Calculated properties

* BaCaLa2Au [P4/mmm]: optB88-vdW volume 40.3 Å³/atom
* MgZr2Zn [P4/mmm]: MS2 volume 19.7 Å³/atom
* CdIn2SiN4 [I-42m], at 10 GPa: r2SCAN meta-GGA volume 12.9 Å³/atom
* InGa2Al3As6 [P3m1], +4.5% biaxial strain in the (0001) plane: PBEsol+D3(BJ) volume 24.6 Å³/atom
* Pd8NiPt [Cmmm]: r2SCAN meta-GGA (remark: doubtful) volume 14.6 Å³/atom
* La4CuIn [P4/mmm]: BEEF-vdW volume 31.8 Å³/atom
* HfTiAu2 [P4mm]: DFT-LDA volume 17.2 Å³/atom
* CdGaAsSe [R3m]: HSE06 hybrid DFT volume 25.7 Å³/atom